DFT results

Crystal & Symmetry & Case & Functional & Remark & Result \\
\hline
Ag4SnSiS2Te4 & Cm & +1.2% uniaxial strain along [010] & SevenNet-l3i5 (machine-learned potential) & doubtful: it relaxed to a cell whose proportions differ from the given one's by over 8% & elastic strain energy 0.224 meV atom⁻¹; uniaxial stress (tension positive) 0.208 GPa \\
BaYAgSe3 & Cmcm & +1% biaxial strain in the (001) plane & GGA-PBEsol & - & elastic strain energy 1.467 meV atom⁻¹; average in-plane stress (tensile positive) 1.020 GPa \\
Hf₂Ir₃Ni₃ & Pmmm & +1.5% equibiaxial strain in (010) & MACE-MPA-0 (machine-learned potential) & - & elastic strain energy 6.537 meV atom⁻¹; average in-plane stress (tensile positive) 4.673 GPa \\
As₂Se₃ & - & freestanding sheet, in-plane εxx = εyy = +2.4% & MACE-MPA-0 (machine-learned potential) & - & elastic strain energy 5.233 meV atom⁻¹; mean in-plane stress (σxx + σyy)/2 (negative in compression) 0.858 N/m \\
Pb₃Si₁₃ & R3m & uniaxial strain ε = +1.5% along [0001] & PET-OMAD-S (machine-learned potential) & - & elastic strain energy 1.691 meV atom⁻¹; uniaxial stress (tension positive) 1.575 GPa \\
FePt₃Ni₈ & P2/m & -3% equibiaxial strain in (100) & EAM (force field) & - & elastic strain energy 17.06 meV atom⁻¹; average in-plane stress (tensile positive) -8.184 GPa \\
hexagonal-diamond Ge & P6₃/mmc & shear strain of +4.5% between the [0001] and [11̄00] directions & Tersoff (force field) & - & elastic strain energy 7.596 meV atom⁻¹; τ 2.368 GPa \\
Co₅CuTi₆ & Cmmm & -2% equibiaxial strain in (100) & MACE-MPA-0 (machine-learned potential) & - & elastic strain energy 7.084 meV atom⁻¹; average in-plane stress (tensile positive) -4.404 GPa \\
ordered Cs₂CaCl₂I₀.₅Br₁.₅ & Amm2 & uniaxial strain ε = +0.5% along [010] & r²SCAN & - & elastic strain energy 0.054 meV atom⁻¹; uniaxial stress (tension positive) 0.150 GPa \\
InGa₃BP₅ & R3m & -2.25% equibiaxial strain in (112̄0) & HSE & - & elastic strain energy 13.16 meV atom⁻¹ \\
Mg₅NiIn & P4/mmm & (001) in-plane biaxial strain of +1.5%, no out-of-plane cell relaxation & PET-OMat-S (machine-learned potential) & - & elastic strain energy 3.030 meV atom⁻¹; average in-plane stress (tensile positive) 1.503 GPa \\
PtF₄ & I4₁md & uniaxial strain ε = +0.75% along [110] & BLYP & - & elastic strain energy -0.254 meV atom⁻¹; uniaxial stress (tension positive) -0.014 GPa \\
cubic Hf₃N₄ & I4̄3d & +1.5% equibiaxial strain in (110) & rMS-RPBEl & - & elastic strain energy 5.501 meV atom⁻¹; average in-plane stress (tensile positive) 5.464 GPa \\
Zr₅Ru₄In & P4/mmm & uniaxial strain ε = -1.2% along [100] & r²SCAN & - & elastic strain energy 2.316 meV atom⁻¹; uniaxial stress (tension positive) -3.102 GPa \\
zircon-type GdVO₄ & - & uniaxial strain ε = +0.5% along [110] & MACE-MPA-0 (machine-learned potential) & - & elastic strain energy 0.057 meV atom⁻¹; uniaxial stress (tension positive) 0.254 GPa \\
AuPbBi & P3m1 & +2% biaxial strain in the (0001) plane & rSCAN & doubtful & elastic strain energy 2.395 meV atom⁻¹ \\
Rb2Si2Se5 & C2/c & -2.4% biaxial strain in the (001) plane & GGA-PBEsol & - & elastic strain energy 2.075 meV atom⁻¹; average in-plane stress (tensile positive) -0.479 GPa \\
ordered CdBe₂Se₁.₅Te₁.₅ & P3m1 & +2.4% equibiaxial strain in (0001) & GGA-PBEsol & - & elastic strain energy 8.224 meV atom⁻¹; average in-plane stress (tensile positive) 2.382 GPa \\
scheelite CaWO₄ & - & +3% equibiaxial strain in (100) & PET-OMat-S (machine-learned potential) & doubtful: this method may have relaxed the cell to another structure than the given one & elastic strain energy -2.713 meV atom⁻¹; average in-plane stress (tensile positive) 1.247 GPa \\
413 MAX phase Ti₄AlN₃ & - & +3% equibiaxial strain in (101̄0) & r²SCAN+D3(BJ) & - & elastic strain energy 27.44 meV atom⁻¹; average in-plane stress (tensile positive) 12.61 GPa \\
tetragonal TiIr & - & +1.6% strain along the [110] axis, no transverse cell relaxation & SevenNet-0 (machine-learned potential) & - & elastic strain energy 3.288 meV atom⁻¹; uniaxial stress (tension positive) 4.335 GPa \\
Rh6PdCu & C2/m & +1.5% biaxial strain in the (001) plane, other dimensions held & r²SCAN & doubtful & elastic strain energy 10.70 meV atom⁻¹ \\
In₅N₂As₂Sb & R3m & uniaxial strain ε = +1% along [0001] & r²SCAN & - & elastic strain energy 0.851 meV atom⁻¹; uniaxial stress (tension positive) 1.200 GPa \\
YSc₂AlN₄ & C2/m & +2% equibiaxial strain in (010) & MACE-MPA-0 (machine-learned potential) & - & elastic strain energy 11.11 meV atom⁻¹; average in-plane stress (tensile positive) 7.410 GPa \\
URhGa₅ & P4/mmm & uniaxial strain ε = +0.8% along [100] & MACE-MPA-0 (machine-learned potential) & - & elastic strain energy 0.621 meV atom⁻¹; uniaxial stress (tension positive) 1.341 GPa \\
Pb₆S₂SeTe₃ & Pmmm & -1.5% equibiaxial strain in (001) & GGA-PBEsol & - & elastic strain energy 4.214 meV atom⁻¹; average in-plane stress (tensile positive) -1.504 GPa \\
LuI3 & P63/m & +5.4% shear strain between [0001] and [11-20] & CHGNet 0.3.0+D3(BJ) (machine-learned potential) & - & elastic strain energy 1.301 meV atom⁻¹; τ 0.158 GPa \\
Si2N2O & Cmc21 & +1.2% shear strain between [100] and [001] & GGA-PBEsol & - & elastic strain energy 0.305 meV atom⁻¹; τ 0.669 GPa \\
SnCd₄Se₄Te & R3m & +2.4% equibiaxial strain in (0001) & PET-MAD-S 1.6 (machine-learned potential) & - & elastic strain energy 8.256 meV atom⁻¹; average in-plane stress (tensile positive) 2.179 GPa \\
SiO₂ & P2₁2₁2₁ & -1% equibiaxial strain in (001) & non-SCC DFTB (tight binding) & - & elastic strain energy 0.356 meV atom⁻¹; average in-plane stress (tensile positive) -0.429 GPa \\
Rh₃IrAl₄ & P4/mmm & -1% equibiaxial strain in (110) & CHGNet 0.3.0 (machine-learned potential) & - & elastic strain energy 2.084 meV atom⁻¹; average in-plane stress (tensile positive) -2.499 GPa \\
CrCo₇ & P4/mmm & +1.5% equibiaxial strain in (001) & r²SCAN & doubtful & elastic strain energy 1.957 meV atom⁻¹; average in-plane stress (tensile positive) 1.997 GPa \\